Within DD-PBE0 on HSE06 geometries, $\mathrm{Al_{Hf}}$–$\mathrm{Ga_{Hf}}$ in HfZrO$_{4}$ (Pc) (polar orthorhombic phase, Hf and Zr in alternate (001) planes, charge -1, spin 1/2, about C1 symmetry, nucleus: O with 1 Ga at 1.90 Å, 1 Zr at 2.16 Å and 1 Hf at 2.22 Å, 2.91 Å from the atom with the most spin) (remark: this charge is never the stable one) is found to have a ¹⁷O hyperfine coupling (A$_{xx}$ + A$_{yy}$ + A$_{zz}$)/3 of -4.53 MHz, a uniaxial hyperfine constant b of the oxygen-17 nucleus (A∥ = a + 2b) of -4.38 MHz, a ¹⁷O NQCC of -4.04 MHz and a Voronoi spin population of the atom of 0.024 electrons. Within DFT (r2SCAN), a Zn atom (bonded to 4 O; 3.55 Å from the defect) at an O vacancy (charge 0; the missing O was bonded to 3 In and 1 Zn; nearest metals In at 1.7 Å, Zn at 1.8 Å, In at 2.1 Å, In at 2.6 Å and Zn at 3.5 Å) in amorphous multicomponent oxide with In, Ga and Zn cations in a mole ratio of 2:1:2 (remark: not checked against measurements; a learned potential made the glass; with the core hole its sign may differ) is found to have a Zn 1s binding energy shift without final-state effects, relative to the Zn average in the defect-free film of 0.38 eV and a change in the atom's initial-state Zn 1s binding energy on introducing the defect of 0.34 eV. Within HISS, a dangling bond of Si3≡Si• type near the Si(001)/HfO$_{2}$ interface (0.7 Å into the Si from interface 2, the lower (001) face of Si against HfO2, total charge 0, reaction: Si-H + NH3 → Si-NH2 + H2) (remark: one path at one site in one model; an end point may not be fully relaxed; the products have a lower arrangement; not checked against measurements) is found to have a product-state energy referenced to the isolated neutral passivated defect and gaseous NH$_{3}$ of -0.52 eV. Within LC-ωPBE-D3(BJ)/SMD//B3LYP-D4, the aqueous cleavage of the Ge-O bond of Ge(OH)F2-OSiH3 (a cluster model of SiGe's oxide) by HF with H3O⁺ (3 further explicit waters, etchant at 1 mol/L, its parts already together, associative path) (remark: this method missed its lab check) is found to have an activation free energy at 25 °C (largest rise from the reactants or any earlier minimum) of 41.8 kJ/mol and a log10 of the Eyring rate constant per bond (s⁻¹) at 25 °C and 1 M preassociated etchant of 5.5. Within r²SCAN ΔSCF, a Ga atom (neighbours O at 1.84, 1.85, 1.87 and 1.89 Å; nearest metal Ga at 3.17 Å; 3.3 Å from the defect) at interstitial H (charge +1; as a hydroxyl; nearest metals Ga at 2.4 Å, Ga at 2.5 Å, Ga at 2.6 Å, Ga at 2.8 Å and Ga at 3.1 Å) in amorphous oxide of In and Ga in the atomic ratio 1:5 (remark: not checked against measurements; a learned potential made the glass; includes a lasting rearrangement of the glass; without the cell's charged background, about 0.2 eV higher per unit of positive charge) is found to have a Ga 2p core-level shift (CLS) from the mean Ga binding energy in the pristine film of 0.05 eV. Within spin-polarized r²SCAN+rVV10 on geometries relaxed without spin, (001)-oriented polar orthorhombic Hf$_{0.5}$Zr$_{0.5}$O$_{2}$ (space group Pca2_1) between short-circuited titanium-terminated TiN(111) electrodes (8 cation planes thick, ordered alloy, rock-salt TiN strained to fit the film, abrupt single-domain model, polarization counted from cubic fluorite, with 1/2 N added for each outermost cation at its top interface, at the top electrode) (remark: the same calculation in r2SCAN+rVV10 missed its lab check; a band edge is near the Fermi level in r2SCAN+rVV10, so carriers may spill into the film; electrons in the film probably pin an interface's barrier; includes any change in the interface's bonding) is found to have a Δφ$_{Bn}$ on switching P from pointing toward the electrode to pointing away from it of 0.90 eV. A $\mathrm{Fe_{Hf}}$ center in hafnon (HfSiO$_{4}$) (charge +1, spin 7/2, about C1 symmetry, nucleus: O with 1 Si at 1.63 Å, 1 Fe at 1.98 Å and 1 Hf at 2.26 Å, 1.98 Å from the atom with the most spin) was studied in hybrid DFT (HSE06), where its atomic p spin population ρ$_{p}$ (PAW sphere) equals 0.082 electrons. a regular Al-O bond near the interface of orthorhombic HfO2(100) on amorphous Al2O3 (1.1 Å into the amorphous Al2O3 from interface 1, total charge 0, reaction: Al-O + H2 → Al-H + H-O) was studied in HISS (remark: one path at one site in one model; an end point may not be fully relaxed; may include a change elsewhere in the stack; not checked against measurements), where its initial-state energy, E$_{IS}$, with the lone neutral site and H$_{2}$ in the gas phase as the energy zero equals 2.00 eV and its ΔE$_{FS}$ vs. neutral site + H$_{2}$(g) equals 2.19 eV.